DFT results

[hybrid DFT (HSE06)] TiSi2O6 (C2/c, monoclinic), O_i defect (remark: further charges may be stable): transition level above valence band (+2/0) = 1.65 eV, transition level below conduction band (+2/0) = 3.56 eV, transition level above valence band (0/-2) = 3.33 eV, transition level below conduction band (0/-2) = 1.89 eV
[PBE0] w-aluminum nitride, nearest-neighbor O_N–Ca_Al pair: binding energy (positive if they attract) (Ca_Al(0) + O_N(+1) → Ca_Al–O_N(+1)) = 0.93 eV, binding energy (positive if they attract) (Ca_Al(-1) + O_N(+1) → Ca_Al–O_N(0)) = 1.45 eV
[r2SCAN+U] W2Mg4O9(001) surface (C2/c, monoclinic), top layer Mg, then 3 O: outer atoms move out from slab middle (Mg) = -0.59 Å
[r2SCAN+rVV10 with HSE06 band edges] AlInMgTe4 (I-4, tetragonal), V_Al defect: transition level above valence band (+3/+2) = 0.27 eV, transition level below conduction band (+3/+2) = 1.92 eV, transition level above valence band (+2/+1) = 0.35 eV, transition level below conduction band (+2/+1) = 1.83 eV, transition level above valence band (+1/0) = 0.47 eV, transition level below conduction band (+1/0) = 1.71 eV
[DFT (r2SCAN)] Cu3Si (tricopper silicide) (Pmmn, orthorhombic), (001) surface, top layer Cu, then Si: tensile surface stress averaged over directions = 1.5 N/m
[hybrid DFT (HSE06)] h-boron nitride, nearest-neighbor H_i–C_N pair (remark: C_N–H_i(-2) is lower with its parts further apart): transition level above valence band (0/-2) = 4.91 eV, transition level below conduction band (0/-2) = 0.64 eV
[r2SCAN with HSE06 band edges] MgLi2Br4 (Cmmm, orthorhombic), V_Mg defect: emission width at 300 K (electron capture at charge -1) = 0.71 eV
[r2SCAN+rVV10 with HSE06 band edges] Pd3P2S8 (palladium thiophosphate) (P-3m1, trigonal), Cu_i defect: zero phonon line (hole capture at charge 0) = 1.97 eV, relaxation energy (hole capture at charge 0) = 0.10 eV, mean phonon energy (hole capture at charge 0) = 37 meV, lower bound on the Huang Rhys factor (hole capture at charge 0) = 2.8, classical barrier to nonradiative capture (hole capture at charge 0) = 8.46 eV, emission peak if radiative (hole capture at charge 0) = 1.87 eV
[DFT (r2SCAN)] V6C2N(10-10) surface (P-31m, trigonal), top layer a half-occupied layer of V2N, then V2C: surface energy = 3.25 J/m²
[hybrid DFT (HSE06)] AlBi2Se2BrCl4(001) surface (P-1, triclinic), top layer a half-occupied layer of Cl, then Al, 2 Cl, a half-occupied layer of Cl and Se, from the bulk band edges: ionization energy = 8.05 eV
[DFT (r2SCAN)] NbTa2C3(101) surface (Immm, orthorhombic), top layer TaC, then NbC: surface energy = 2.55 J/m²
[r2SCAN with HSE06 band edges] In2TiO5 (indium titanate) (Pnma, orthorhombic), O_i defect: transition level above valence band (+2/+1) = 0.63 eV, transition level below conduction band (+2/+1) = 3.06 eV, transition level above valence band (+1/0) = 1.46 eV, transition level below conduction band (+1/0) = 2.23 eV, transition level above valence band (0/-2) = 2.33 eV, transition level below conduction band (0/-2) = 1.36 eV